Calculations on TiV2C3 (C2/m) with r²SCAN yield a surface energy γ of the lowest-energy face in its most stable termination at the carbon-rich limit of 1.47 J m⁻² and an electron work function for the energetically most favorable surface orientation and termination in the carbon-rich limit of 4.03 eV.

With r²SCAN, we obtain for Zr3CdC2 (P63/mmc) a surface energy γ of the lowest-energy face in its most stable termination at the carbon-rich limit of 0.88 J m⁻² and an electron work function for the energetically most favorable surface orientation and termination in the carbon-rich limit of 4.10 eV.

Calculations on Ti4TaC5 (I4/m) with r²SCAN yield a surface energy γ of the lowest-energy face in its most stable termination at the carbon-rich limit of 1.71 J m⁻² and an electron work function for the energetically most favorable surface orientation and termination in the carbon-rich limit of 4.08 eV.

With r²SCAN, we obtain for ZrV3C (Pnma) a surface energy γ of the lowest-energy face in its most stable termination at the carbon-rich limit of 2.17 J m⁻² and an electron work function for the energetically most favorable surface orientation and termination in the carbon-rich limit of 3.62 eV.